[r²SCAN] HgCd2O2Cl2 [C2/m]: mean Bader charge on mercury atoms = 0.93 e, mean Bader charge on cadmium atoms = 1.28 e, mean Bader charge on oxygen atoms = -1.10 e, mean Bader charge on chlorine atoms = -0.64 e